DFT results

ωB97X-D3(BJ) predicts that the gas-phase oxidative addition RhCl(CO)2 + HBr → RhHBrCl(CO)2 has a charge on the rhodium centre in the product by Hirshfeld partitioning of 0.32 e. ωB97X-D3(BJ) predicts that the gas-phase oxidative addition RhCp + HF → RhHCpF has a charge on the rhodium centre in the product by Hirshfeld partitioning of 0.37 e.